First-principles data

[DFT (PBEsol)] V6Ga2C [I4/mmm], (101) surface, 17.6 Å film: workfunction = 4.40 eV
[PET-OMat-S (machine-learned potential)] TiNi₂Cu [P4/mmm], neutral antisite Cu on the Ni sublattice (CuNi), 32-site supercell, all Δμ = 0 relative to the elemental phases: energy of formation = 0.62 eV
[AM05] CrMnPd₆ [P4/mmm], Sb dopant on a Cr site (SbCr), 1/4 substitution (remark: doubtful: it includes the strain energy of another functional's geometry): ΔE_sub = -1.77 eV
[r2SCAN+D3(BJ)] Sc₃PdAl₃Si₂ [P6̄2m], (101̄0) face, 17.1 Å thin film: workfunction = 3.29 eV
[BLYP] MgScPt, (001)-cut slab, around 8 Å in thickness, indices relative to the ordered structure's axes, outermost Sc exchanged for Ti: near-Fermi-level density of states (DOS, window half-width ≈ 0.2 eV) = 0.947 states/eV per atom
[PBEsol0] β-RbCO₂, neutral He in an interstitial position (Heᵢ), 32-atom simulation cell: calculated largest spacing between adjacent energy levels near the Fermi level = 5.497 eV, calculated occupied-unoccupied gap = 5.497 eV
[DFT (r2SCAN)] La₆CoTe₂ [P31m], Y dopant on a La site (YLa) (13-fold site), 1/18 substitution: near-Fermi-level density of states (DOS, window half-width ≈ 0.4 eV) = 1.030 states/eV per atom
[optB86b-vdW] TaW3S4Se4 [Cm], Sb substituting for Se (site 4 of 4), 1 in 8: near-Fermi-level density of states (DOS, window half-width ≈ 0.4 eV) = 0.257 states/eV per atom